Simulation summary

When Pd4PtZn5 (P4/mmm) is calculated with DFT-r2SCAN, the C11 is 268 GPa, the C12 is 100 GPa, the C13 is 145 GPa, the C33 is 200 GPa, the C44 is 86.8 GPa and the C66 is 58.9 GPa.

When MnIr3 (Pmmn) is calculated with DFT-r2SCAN, the C44 is 151 GPa, the C55 is 103 GPa and the C66 is 101 GPa.

When MgPd8Cu2 (C2/m) is calculated with DFT-r2SCAN, the C46 is 4.5 GPa.

We ran r2SCAN+rVV10 on PbCN2 (Pnma) and found that its C44 is 11.0 GPa, its C55 is 12.9 GPa and its C66 is 13.6 GPa.